Computed values

Ba2AlBiAs in P2_1/m, No. 11 by r2SCAN+rVV10 → 5p orbital population per Ba atom (occupied states) 6.0, normalized first moment of the occupied Ba 5p projected density of states about EF -14.13 eV, 3p orbital population per Al atom (occupied states) 2.4, 6s orbital population per Bi atom (occupied states) 1.7, normalized first moment of the occupied Bi 6s projected density of states about EF -11.26 eV, 6p orbital population per Bi atom (occupied states) 4.1
Mg2CoPt9 in P4/mmm, No. 123 by r²SCAN → g(EF) 0.76 per eV per atom
ZrGeAs in Pnma by r²SCAN → reflectance dip wavelength 670 nm, reflectivity at the dip wavelength 44 %
MgCoSi2O6 in C2/c by r2SCAN+U → hole eff. mass (c direction) 5.2 mₑ, hole effective mass along the b axis 43 mₑ
La6In5Bi in Immm, No. 71 by r²SCAN → formation energy -0.7 eV atom⁻¹
C10H10FN2O2V in C2/c by r2SCAN+rVV10 → dNN(H–C) 1.08 angstrom, dNN(N–C) 1.34 angstrom, dNN(V–O) 1.62 angstrom, dNN(V–F) 1.83 angstrom
Y2NiB4O10 in P2_1/c, No. 14 by HSE06 → magnitude of the largest Ni magnetic moment within atomic spheres 1.69 μ_B
Ti2PdP2 in P63/mmc by r²SCAN → abs. cross section per particle volume (small sphere in water, 400–700 nm) 16 μm²/μm³, abs. cross section per particle volume (small sphere in water, 700–1350 nm) 5.1 μm²/μm³
Ni5RhGa2 in Pbam, No. 55 by r²SCAN → formation energy -0.3 eV atom⁻¹
Sr3Ag4In2 in C2/m, No. 12 by r²SCAN → elastic constant C44 11.8 GPa, elastic constant C55 16.3 GPa, elastic constant C66 13.6 GPa, elastic constant C15 -3.2 GPa, elastic constant C25 -8.6 GPa, elastic constant C35 -6.7 GPa
Mg2AgAu in P4/mmm, No. 123 by r²SCAN → real part of the relative permittivity at 633 nm -23, Im(ε) at 633 nm 11
NaSrNpCl6 in P-31c, No. 163 by r2SCAN+U → hull distance 73 meV/atom, D_calc 3.38 g/cc